When an Au dopant on a Zn site (AuZn) in NiRh2Zn4 (I4/mmm, no. 139) (1 in every 16 substituted) is calculated with PBEsol, the density of states within about 0.4 eV of the Fermi energy is 0.332 states/eV per atom.

When the (100) surface of Cd2ZnS2Te (Imm2) (6.2 Å film) is calculated with sX-LDA (remark: doubtful: the cells may differ in a second way, such as a distortion that only some of them made, so their differences needn't come from the stated change), the calculated E_gap is 2.0 eV.

We ran r2SCAN on the AsAuTe(010) surface (Pnma, no. 62) (9.0 Å thick layer) (remark: doubtful: the gap is so narrow that the bands may be crossed or inverted) and found that its calculated E_gap is 0.1 eV.

We ran r2SCAN on the (100) surface of PdAu4Ag3 (I4/mmm) (4.0 Å film) and found that its E_surf is 1.2 J m-2.

We ran vdW-DF2 on the CoFeSi(010) surface (Pnma, no. 62) (3.7 Å thick layer) and found that its net magnetic moment μ is 1.1 μ_B/atom.

We ran PBEsol on the K2NbO4Rb(100) surface (I-42m, no. 121) (14.8 Å thick layer) and found that its E_vac − E_CBM is 2.2 eV.

We ran r2SCAN on Te substituting for O in ZnO (F-43m) (1 in 16) and found that its length of lattice vector a is 4.639 angstrom, its ⟨d_NN⟩ (dopant site, 4-fold coordination) is 2.486 angstrom and its lattice volume change on a per-atom basis is 5.775 %.

We ran r2SCAN+D3(BJ) on a neutral B interstitial (B_i) in O12VW4 (I4/mmm, no. 139) (pure-element reservoirs, 34-atom supercell) (remark: doubtful: it includes the strain energy of another functional's geometry) and found that its E_f is 5.2 eV.

We ran PBEsol on a Nb dopant on a Ti site (NbTi) (site 1 of 2) in Al2GaNiRh2Ti3 (Amm2, no. 38) (doped with 11.1% niobium) and found that its density of states within about 0.4 eV of the Fermi energy is 0.590 states/eV per atom.

When the (100) surface of Ni2GaGe2 (Pmmn) (4.0 Å film) is calculated with HSE06 (remark: doubtful), the vacuum work function is 4.6 eV.

When CaO6V2 (C2/c, no. 15) is calculated with r2SCAN+D3(BJ), the cell volume per atom is 16 Å³ per atom.

When the (100) surface of PuOF (P4/nmm) (9.8 Å film) is calculated with PBEsol (remark: doubtful), the vacuum work function is 2.4 eV.

We ran PBEsol on the AsIn5P2Sb2(100) surface (Imm2, no. 44) (4.4 Å thick layer) and found that its IP is 5.1 eV.

When B substituting for N in La3ZnN (R-3c) (1 in 6) is calculated with SG4, the density of states within about 0.4 eV of the Fermi energy is 0.818 states/eV per atom.

We ran LDA on a Si dopant on a C site (SiC) in CSc2 (P-3m1, no. 164) (1 in every 9 substituted) (remark: doubtful: it includes the strain energy of another functional's geometry) and found that its substitution energy is 1.6 eV.

When the (100) surface of LuScO3 (Pnma) (5.6 Å film) is calculated with r2SCAN, the E_vac − E_CBM is 2.6 eV.

When an In dopant on a Ge site (InGe) (site 1 of 6) in Ge15Sn (P-42m, no. 111) (doped with 3.33% indium) is calculated with r2SCAN, the density of states within about 0.4 eV of the Fermi energy is 0.102 states/eV per atom.

We ran HSE06+D3(BJ) on a neutral Se-on-Te antisite (SeTe) (site 1 of 2) in Hf5S5Se3Te2 (Cm, no. 8) (cell size N_atoms = 30) and found that its calculated largest E_g near the Fermi energy is 0.809 eV and its calculated gap between the highest occupied and lowest unoccupied levels is 0.809 eV.

We ran PET-MAD-S 1.6 (machine-learned potential) on MoTa2W (P4/mmm, no. 123) and found that its bulk modulus K is 183 GPa.

We ran HSE06 on a Fe dopant on a Co site (FeCo) in CoO4Pt (I41md, no. 109) (1 in every 4 substituted) (remark: doubtful) and found that its substitution energy is -0.8 eV.

When CuNiO7V2 (Cc, no. 9) is calculated with HSE06, the calculated E_gap is 3.0 eV.

We ran SOGGA on Co substituting for Ni (site 1 of 3) in Mg2CeNi9 (R-3m) (1 in 36) and found that its density of states within about 0.4 eV of the Fermi energy is 1.181 states/eV per atom, its electron spin polarization in an energy window around E_F is -14.34 % and its largest atomic spin magnetic moment is 1.097 Bohr magnetons.

When the C2Sn2Ta3Ti(11-20) surface (P3m1, no. 156) (4.8 Å thick layer) is calculated with r2SCAN, the density of states within about 0.2 eV of the Fermi energy is 0.376 states/eV per atom.

We ran PBEsol on the Au7Ge2In(100) surface (I4/mmm, no. 139) (4.3 Å thick layer) (remark: doubtful: the cells may differ in a second way, such as a distortion that only some of them made, so their differences needn't come from the stated change) and found that its vacuum work function is 4.5 eV.